First-principles data

With r²SCAN, we obtain for the orthorhombic Zr3Pt2CuInSn2(031) surface [Imm2] a surface energy σ of 1.66 J m⁻².